Computed values

At the PBE level, the (100) surface plane of LiP₅ (Pna2₁, orthorhombic) (5.3 Å film) shows an electron affinity of 3.90 eV.
At the PBE+D3(BJ) level, a neutral W vacancy in NbW2MoS8 (P-6m2) (36-atom cell, from the pure elements) shows a formation energy of 6.01 eV.
According to HSEsol, a sheet of CdTiCl6 (C2) (2 layers) has an electron affinity of 5.47 eV.
At the PBEsol level, the (001) surface plane of VW₂Si₆ (Immm, orthorhombic) (9.5 Å film) shows a mean distance to the nearest neighbour of 2.537 Å, a distance between the film's outermost nuclei of 7.800 Å and a shortest distance between two atoms of 2.499 Å.
At the PBE level, Ga₆Al₂PAs₇ (P3m1, trigonal) shows a calculated widest gap near the Fermi level of 0.664 eV and a calculated gap between filled and empty levels of 0.664 eV.
At the PBE level, Ga2AlInO6 (R3) (remark: doubtful: it includes the strain energy of another functional's geometry) shows a formation energy of -1.96 eV per atom.
At the PBEsol level, the (112̄0) surface plane of Ge₂SiC (P3m1, trigonal) (8.8 Å film) shows a surface energy of 0.44 J/m².
According to PBEsol, Co3Ni3Sn4TeS3 (Cm) has a density of 7.800 g/cm³, a mean distance to the nearest neighbour of 2.315 Å, a lattice constant a of 9.508 Å, a lattice constant b of 5.364 Å, a lattice constant c of 9.306 Å and a β of the conventional cell of 109.4 °.
At the AM05 level, a nanosheet of TaWSe₄ (Pmmn, orthorhombic) (2 layers) (remark: doubtful: the run may have ended in a false, metastable or unconverged electronic or spin state) shows a density of states within about 0.2 eV of the Fermi level of 0.708 states/eV per atom.
According to rev-vdW-DF2, substitutional vanadium on the W site in WMoSe₄ (P6̄m2, hexagonal) (1 in 4) has a substitution energy of -0.33 eV.
According to r²SCAN, a nanosheet of MoSSe (P6₃mc, hexagonal) (2 layers) (remark: doubtful) has an ionization potential of 6.04 eV.
According to r2SCAN+rVV10, substitutional Zn on the Ga site (ZnGa) in Cu₆GaSn (P6̄m2, hexagonal) (1 in 6) (remark: doubtful: it includes the strain energy of another functional's geometry) has a substitution energy of 0.15 eV.
According to MACE-MPA-0 (machine-learned potential), K2BiSbO6 (R3) has a formation energy of -1.56 eV per atom.
According to EAM (force field), the (112̄0) surface plane of WMo₂ (P3̄m1, trigonal) (4.5 Å film) has a surface energy of 2.30 J/m².
At the LDA level, a nanosheet of ZrTaSnS₆ (Cm, monoclinic) (2 layers) shows a density of states within about 0.2 eV of the Fermi level of 0.244 states/eV per atom.
According to PW91, spinel ZnIn2O4 (Fd-3m) has a calculated widest gap near the Fermi level of 1.393 eV and a calculated gap between filled and empty levels of 1.393 eV.
According to PBE, Cu₂GeSe₃ (Cc, monoclinic) has a calculated gap between filled and empty levels of 0.000 eV.
According to r²SCAN, the (110) surface of B2 RhAl (Pm-3m) (17.0 Å film) has a surface energy of 1.97 J/m².
According to LDA, the (001) surface of CoNiGeSi (P21/m) (11.7 Å film) has a work function of 4.40 eV.
According to PBE, neutral interstitial Ti (Tiᵢ) in Ba₂TiTaO₆ (P4/mmm, tetragonal) (30-atom cell) has a density of states within about 0.4 eV of the Fermi level of 0.303 states/eV per atom.
According to PBE, rocksalt InP has a density of states within about 0.2 eV of the Fermi level of 0.548 states/eV per atom and a mean Fermi velocity of 7.143 10⁵ m/s.
At the r²SCAN level, the (112̄0) surface plane of GeSi₃ (P3m1, trigonal) (7.7 Å film, hydrogen-capped) (remark: doubtful: it includes the strain energy of another functional's geometry) shows a surface energy relative to the bulk and H2 molecules of 0.197 J/m².
According to PBE+D3(BJ), a neutral H interstitial defect (Hᵢ) in Hf₄TiS₁₀ (P1̄, triclinic) (30-atom cell) has a largest shift of a host atom of 0.153 Å.
At the r²SCAN level, the (100) surface of YNi2B2C (I4/mmm) (5.3 Å film) shows a work function of 4.09 eV.